Computed values

| Compound | System | Method | Si-Br Wiberg bond order (bond to the leaving group) | Intrinsic atomic orbital charge on the central Si [e] | Intrinsic atomic orbital charge on the leaving Br [e] | Si-O Wiberg bond order (forming bond) |
|---|---|---|---|---|---|---|
| first transition state in the aqueous cleavage of the Si-Br bond of Si(SiH3)3-Br (a cluster model of silicon after a halogen's etch) by acid hydrolysis with H3O⁺ | 6 further explicit waters, etchant at 1 mol/L, associative path; at this point: Si-O forms and 2 H transfers | ωB97M-V/SMD//B3LYP-D4 | 0.81 | 0.15 | -0.35 | 0.04 |